Simulation summary

NH4CuSO3 (R-3) by r²SCAN+U → density 2.73 g/cm³ [experimental value: NH4CuSO3 (hexagonal, R-3m): density 2.72 g/cm³ (X-ray density)]
LiBaP (P63/mmc) by r²SCAN+rVV10 → density 3.82 g/cm³, energy above competing phases -41 meV/atom, cohesive energy 3.58 eV/atom
Cu21OTe16 (Pm) by r²SCAN → density 7.23 g/cm³, energy above competing phases 49 meV/atom, cohesive energy 3.26 eV/atom, states at Fermi level 0.42 per eV per atom
BONH2 (Pna21) by r²SCAN → density 2.31 g/cm³, energy above competing phases 19 meV/atom, cohesive energy 4.92 eV/atom
BaMn2Te6 (I4/mmm) by r²SCAN+rVV10 → density 5.37 g/cm³, energy above competing phases 138 meV/atom, cohesive energy 3.30 eV/atom, states at Fermi level 0.20 per eV per atom
Al2PS (P4/mmm) by r²SCAN → density 2.96 g/cm³, energy above competing phases 312 meV/atom, cohesive energy 3.96 eV/atom, states at Fermi level 0.21 per eV per atom
Zr4O7F (P-43m) by r²SCAN → density 6.12 g/cm³, energy above competing phases 140 meV/atom, cohesive energy 7.19 eV/atom, states at Fermi level 0.66 per eV per atom
Ba(IO3)2·H2O (C2/c) by r²SCAN+rVV10 → density 4.82 g/cm³, energy above competing phases -6 meV/atom, cohesive energy 3.65 eV/atom [experimental value: density 4.657 g/cm³]
mullite-type Bi2Fe4O9 by r²SCAN+U → density 6.35 g/cm³, energy above competing phases 0 meV/atom [experimental value: density 6.51 g/cm³ (orthorhombic, ceramic)]
Sc3N2S (P63/mmc) by r²SCAN → density 4.05 g/cm³, energy above competing phases 21 meV/atom, cohesive energy 6.24 eV/atom, states at Fermi level 0.21 per eV per atom
MgZnGa (P63mc) by r²SCAN → density 5.05 g/cm³, energy above competing phases 36 meV/atom, cohesive energy 2.13 eV/atom, states at Fermi level 0.31 per eV per atom
Cs2Hg2CdGeTe6 (C2/c) by r²SCAN+rVV10 → density 5.74 g/cm³, energy above competing phases 16 meV/atom, cohesive energy 2.50 eV/atom